Computed values

| compound | space group | theory | result |
|---|---|---|---|
| In$_{2}$La$_{6}$Sb | P$\bar{6}$2m | DFT (r2SCAN) | avg. Bader charge (La) 0.93 e; avg. Bader charge (In) -1.81 e; avg. Bader charge (Sb) -1.94 e |
| Rb2TlCo2F7 | Imm2 | r2SCAN+U | avg. Bader charge (Rb) 0.90 e; avg. Bader charge (Tl) 0.89 e; avg. Bader charge (Co) 1.54 e; avg. Bader charge (F) -0.82 e |
| C$_{3}$Ge$_{3}$Ta$_{2}$Ti$_{4}$ | C2/c | DFT (r2SCAN) | avg. Bader charge (Ti) 1.52 e; avg. Bader charge (Ta) 1.49 e; avg. Bader charge (Ge) -1.00 e; avg. Bader charge (C) -2.02 e |
| AgTeO3 | P21/c | DFT (r2SCAN) | avg. Bader charge (Ag) 0.71 e; avg. Bader charge (Te) 2.88 e; avg. Bader charge (O) -1.20 e |
| Br$_{3}$CdTl | Pnma | r2SCAN+rVV10 | avg. Bader charge (Tl) 0.71 e; avg. Bader charge (Cd) 1.08 e; avg. Bader charge (Br) -0.60 e |
| GaO$_{12}$P$_{2}$STa | Cc | DFT (r2SCAN) | avg. Bader charge (Ga) 2.20 e; avg. Bader charge (Ta) 3.15 e; avg. Bader charge (P) 3.92 e; avg. Bader charge (S) 4.17 e; avg. Bader charge (O) -1.45 e |
| antimony(III) oxide | P2$_{1}$2$_{1}$2$_{1}$ | DFT (r2SCAN) | avg. Bader charge (Sb) 1.96 e; avg. Bader charge (O) -1.30 e |
| RbLi2VS4 | Ama2 | r2SCAN+rVV10 | avg. Bader charge (Rb) 0.87 e; avg. Bader charge (Li) 0.88 e; avg. Bader charge (V) 1.59 e; avg. Bader charge (S) -1.05 e |
| scandium(III) telluride | Fdd2 | r2SCAN+rVV10 | avg. Bader charge (Sc) 1.67 e; avg. Bader charge (Te) -1.11 e |
| C$_{2}$MoY | Pnma | DFT (r2SCAN) | avg. Bader charge (Y) 1.82 e; avg. Bader charge (Mo) 1.41 e; avg. Bader charge (C) -1.62 e |
| CeNa$_{2}$Se$_{4}$U | P2/m | r2SCAN+rVV10 | avg. Bader charge (Na) 0.86 e; avg. Bader charge (Ce) 1.78 e; avg. Bader charge (U) 1.84 e; avg. Bader charge (Se) -1.33 e |
| Cl$_{2}$CsF$_{4}$Ta | P4$_{2}$/mcm | DFT (r2SCAN) | avg. Bader charge (Cs) 0.94 e; avg. Bader charge (Ta) 3.10 e; avg. Bader charge (Cl) -0.62 e; avg. Bader charge (F) -0.70 e |
| Hf6AuAs2 | P-62m | DFT (r2SCAN) | avg. Bader charge (Hf) 1.03 e; avg. Bader charge (Au) -2.40 e; avg. Bader charge (As) -1.89 e |
| AsO$_{5}$PuRb | C2/c | r2SCAN+U | avg. Bader charge (Rb) 0.87 e; avg. Bader charge (Pu) 2.53 e; avg. Bader charge (As) 2.83 e; avg. Bader charge (O) -1.25 e |
| H$_{7}$Mg$_{2}$NaRu | P6$_{3}$/mmc | DFT (r2SCAN) | avg. Bader charge (Na) 0.85 e; avg. Bader charge (Mg) 1.69 e; avg. Bader charge (Ru) -0.32 e; avg. Bader charge (H) -0.56 e |
| Sn$_{3}$U | Pm$\bar{3}$m | DFT (r2SCAN) | avg. Bader charge (U) 1.28 e; avg. Bader charge (Sn) -0.43 e |
| Li3PrSb2 | P-3m1 | DFT (r2SCAN) | avg. Bader charge (Li) 0.86 e; avg. Bader charge (Pr) 1.61 e; avg. Bader charge (Sb) -2.10 e |
| TaNb2Ge6 | C222 | DFT (r2SCAN) | avg. Bader charge (Ta) 1.02 e; avg. Bader charge (Nb) 0.97 e; avg. Bader charge (Ge) -0.49 e |
| niobium oxynitride | C2/m | DFT (r2SCAN) | avg. Bader charge (Nb) 2.68 e; avg. Bader charge (O) -1.19 e; avg. Bader charge (N) -1.50 e |
| Au5Zn5Al | P-1 | DFT (r2SCAN) | avg. Bader charge (Au) -0.77 e; avg. Bader charge (Zn) 0.43 e; avg. Bader charge (Al) 1.71 e |
| As$_{5}$SbSr$_{8}$ | I$\bar{4}$ | r2SCAN+rVV10 | avg. Bader charge (Sr) 1.38 e; avg. Bader charge (Sb) -1.71 e; avg. Bader charge (As) -1.86 e |
| As$_{4}$Ba$_{3}$Pd$_{4}$ | Pmmm | DFT (r2SCAN) | avg. Bader charge (Ba) 1.31 e; avg. Bader charge (Pd) -0.40 e; avg. Bader charge (As) -0.59 e |
| Ag2HgGeSe2S2 | C2 | r2SCAN+rVV10 | avg. Bader charge (Ag) 0.39 e; avg. Bader charge (Hg) 0.51 e; avg. Bader charge (Ge) 1.22 e; avg. Bader charge (Se) -0.51 e; avg. Bader charge (S) -0.74 e |
| La2MnFeO6 | C2/m | r2SCAN+U | avg. Bader charge (La) 2.15 e; avg. Bader charge (Mn) 1.80 e; avg. Bader charge (Fe) 1.90 e; avg. Bader charge (O) -1.33 e |
| La$_{2}$ScSi$_{2}$ | P4/mbm | DFT (r2SCAN) | avg. Bader charge (La) 1.20 e; avg. Bader charge (Sc) 0.91 e; avg. Bader charge (Si) -1.66 e |
| ZrPt5P | P4/mmm | DFT (r2SCAN) | avg. Bader charge (Zr) 1.99 e; avg. Bader charge (Pt) -0.45 e; avg. Bader charge (P) 0.25 e |
| Br$_{5}$Cs$_{2}$Tl | Pnma | r2SCAN+rVV10 | avg. Bader charge (Cs) 0.85 e; avg. Bader charge (Tl) 1.10 e; avg. Bader charge (Br) -0.56 e |
| Ag$_{3}$GaZn$_{3}$ | P$\bar{1}$ | DFT (r2SCAN) | avg. Bader charge (Ag) -0.11 e; avg. Bader charge (Zn) 0.10 e; avg. Bader charge (Ga) 0.03 e |
| TaNi2Se3 | P21/m | r2SCAN+rVV10 | avg. Bader charge (Ni) 0.09 e; avg. Bader charge (Ta) 1.64 e; avg. Bader charge (Se) -0.61 e |
| AgLaSi$_{3}$Sr | Fmmm | DFT (r2SCAN) | avg. Bader charge (Sr) 1.38 e; avg. Bader charge (La) 1.47 e; avg. Bader charge (Ag) -0.73 e; avg. Bader charge (Si) -0.70 e |
| AlBa$_{2}$Pd | R3m | r2SCAN+rVV10 | avg. Bader charge (Ba) 0.78 e; avg. Bader charge (Pd) -2.02 e; avg. Bader charge (Al) 0.46 e |
| Sr5SiSb2 | Pnma | r2SCAN+rVV10 | avg. Bader charge (Sr) 1.33 e; avg. Bader charge (Si) -2.45 e; avg. Bader charge (Sb) -2.09 e |